Pb2ZrTiO6 in Amm2, -0.75% biaxial strain in the (001) plane
functional: PBE+U
remark: doubtful
hole conductivity effective mass (directional harmonic mean): 0.614 mₑ

Pb2HfZrO6 in P4mm
functional: LDA
hole conductivity effective mass (directional harmonic mean): 0.577 mₑ

SrPbZr2O6 in P4/mmm
functional: r²SCAN
remark: doubtful
hole conductivity effective mass (directional harmonic mean): 1.510 mₑ

orthorhombic ordered Mg0.5Zn0.5Se in Pmc2_1, No. 26
functional: PBE
hole conductivity effective mass (directional harmonic mean): 0.391 mₑ
VRH shear modulus G: 19.76 GPa
E_Hill: 52.43 GPa
polycrystalline Poisson's ratio ν (Hill average): 0.327
polycrystalline longitudinal elastic wave velocity v_l: 4.344 km s⁻¹

rhombohedral RuTiO3 in R3c, No. 161
functional: r²SCAN
hole conductivity effective mass (directional harmonic mean): 1.107 mₑ

orthorhombic Ti2CuYO6 in Pmn2_1, No. 31
functional: r²SCAN
hole conductivity effective mass (directional harmonic mean): 4.285 mₑ

ZnO (zinc oxide), uniaxial strain ∥ [1-100]: +2%, transverse dimensions constant
functional: PBE+U
hole conductivity effective mass (directional harmonic mean): 0.598 mₑ
experiment: unstrained ZnO (wurtzite, P63mc): hole mass = 0.59 m_e (single value)

MgZnGa4O8 in F-43m
functional: PBEsol
hole conductivity effective mass (directional harmonic mean): 2.478 mₑ

orthorhombic SnGeSiCO8 in Imm2, No. 44
functional: PBE
remark: doubtful
hole conductivity effective mass (directional harmonic mean): 2.975 mₑ

orthorhombic ordered Hg0.25Zn0.75Te in Amm2, No. 38, -1% strain applied along the [010] axis
functional: PBEsol
hole conductivity effective mass (directional harmonic mean): 0.108 mₑ
strain energy: 0.577 meV/atom
tension-positive uniaxial stress: -0.584 GPa

tetragonal PbCsBr2Cl in P4/mmm, No. 123
functional: PBEsol
hole conductivity effective mass (directional harmonic mean): 0.148 mₑ

wurtzite aluminum arsenide, in the GaAs lattice
functional: PBE
hole conductivity effective mass (directional harmonic mean): 0.293 mₑ

ZnWO4 in P2/c, +0.5% biaxial strain in the (001) plane
functional: PBEsol
hole conductivity effective mass (directional harmonic mean): 2.071 mₑ

trigonal Rb2HfF6 (rubidium hexafluorohafnate) in P-3m1, No. 164
functional: SCAN
remark: doubtful
hole conductivity effective mass (directional harmonic mean): 8.288 mₑ

Li2CaGeO4 in I-42m, -0.5% biaxial strain in the (001) plane
functional: PBEsol
hole conductivity effective mass (directional harmonic mean): 2.507 mₑ
strain energy: 0.329 meV/atom
mean biaxial stress (tension positive): -0.854 GPa

ordered W0.5Mo0.5Se2, two-dimensional structure, uniaxial Δa/a_0 = +1.5%, with a the shortest lattice vector
functional: PBE
hole conductivity effective mass (directional harmonic mean): 0.522 mₑ
strain energy: 2.333 meV/atom
2D uniaxial stress σ (positive in tension): 1.551 N/m

CuPt-ordered GaP0.5As0.5, in the Al2PAs lattice
functional: PBE
hole conductivity effective mass (directional harmonic mean): 0.120 mₑ

orthorhombic TaPb2BiO6 in Pmm2, No. 25
functional: PBE
remark: doubtful
hole conductivity effective mass (directional harmonic mean): 1.387 mₑ

tetragonal PbCd2SSe2 in I-4m2, No. 119
functional: PBEsol
remark: doubtful
hole conductivity effective mass (directional harmonic mean): 1.063 mₑ

CeOSe in F-43m
functional: r²SCAN
hole conductivity effective mass (directional harmonic mean): 1.243 mₑ

PbCdO2, two-dimensional structure, under an in-plane biaxial strain of +2%
functional: PBEsol
hole conductivity effective mass (directional harmonic mean): 0.535 mₑ
strain energy: 6.193 meV/atom
mean in-plane 2D stress (positive = tensile): 1.176 N/m

rhombohedral AlScLa2O6 in R-3, No. 148, ε_biax = +1.6% in the (0001) plane, all other strains zero
functional: SCAN
hole conductivity effective mass (directional harmonic mean): 1.047 mₑ
strain energy: 8.263 meV/atom
mean biaxial stress (tension positive): 7.103 GPa

nitratine (sodium nitrate), biaxially strained by +1.5% in the (11-20) plane
functional: LDA
remark: doubtful
hole conductivity effective mass (directional harmonic mean): 6.650 mₑ

monoclinic AlGaO3 in Cm, No. 8, biaxially strained by -1% in the (001) plane
functional: PBE+D3(BJ)
remark: doubtful
hole conductivity effective mass (directional harmonic mean): 3.169 mₑ